Calculated properties

Formula	Symmetry	Case	Method	Remark	Result
orthorhombic TiMo	Cmmm	ε_[010] = -0.5%, uniaxial	PW91+SOC	-	mean density of states in a window of roughly ±0.2 eV centred on EF 1.225 states/eV per atom; mean Fermi speed 4.305 10⁵ m/s
Hf3TiS8	P-3m1	-	PBE+rVV10L	doubtful	CBM effective mass 1.16 m_0